DFT results

compound  symmetry  system  method  result
(110)-oriented orthorhombic Ni3RhSi4 surface  Pmn21, no. 31  NM calculation  r²SCAN  surface energy 1.86 J/m2
tetragonal Ga2SiS  I-42d, no. 122  -  AMSET without the carriers' screening of phonons (r2SCAN's bands fitted to HSE06's, with spin-orbit coupling)  share of polar phonons in the pure crystal's scattering of holes at 600 K 88 %; ratio of the best axis's peak power factor with holes at 600 K by AMSET to the worst axis's at that doping 1.2; peak power factor with holes at 600 K by AMSET along the best axis 56.5 μW/(cm K²); conductivity with 10¹⁹ holes per cm³ at 600 K by AMSET 29 S/cm; mobility with 10¹⁹ holes per cm³ at 600 K by AMSET 18 cm²/(V s)
Mg4Ag3  I4/mmm  (001) surface  r²SCAN  work function 3.22 eV
(103)-oriented orthorhombic CaMnSnO4 surface  Imma, no. 74  -  r2SCAN+U  surface energy 0.97 J/m2